At the GGA-PBEsol level, the (11-22) surface of Pr3Sm2Ge3 [P63/mcm] shows a work function of 3.25 eV. At the r²SCAN level, a (02-21)-oriented surface of AlBe2Co3 [P-3m1] (spin-restricted) shows a work function of 4.19 eV. According to r²SCAN, a (0001)-oriented surface of As3CdLuZn2 [P-3m1] has a work function of 4.75 eV. According to r²SCAN, a (312)-oriented surface of Hf2Ni [I4/mcm] (spin-restricted) has a work function of 3.92 eV.